Q: What does HSE06 hybrid DFT give for SrNi2Sn2O7 [I4/mmm, tetragonal]?
A: The optical dielectric constant is 4.05, the refraction index is 2.01, the birefringence magnitude is 0.013, the electronic zero-frequency reflectivity R(0) is 0.113 and the electronic polarizability volume is 17.2 Å³ per formula unit.

Task: estimate the r2SCAN meta-GGA result for SrWN3 [C2/m, monoclinic] (at 300 K).
Answer: median phonon MFP for thermal transport 40 nm, median speed of heat-carrying phonons 2.5 km s⁻¹ and median lifetime of heat-carrying phonons 14 ps

Task: estimate the HSE06 with spin–orbit coupling result for holes in Sr3SnSe4 [P4/mmm].
Answer: thermoelectric power (TEP) at 600 K with doping of 1e+18 per cubic centimetre 480 uV/K, thermoelectric power (TEP) at 600 K with doping of 1e+19 per cubic centimetre 283 uV/K and thermoelectric power (TEP) at 600 K with doping of 1e+20 per cubic centimetre 98 uV/K

Q: What does r2SCAN meta-GGA give for Ba2HoRuO6 [Fm-3m, cubic]?
A: The average phonon frequency of the Ba atoms is 97 cm⁻¹, the average phonon frequency of the Ho atoms is 151 cm⁻¹, the average phonon frequency of the Ru atoms is 272 cm⁻¹ and the average phonon frequency of the O atoms is 381 cm⁻¹.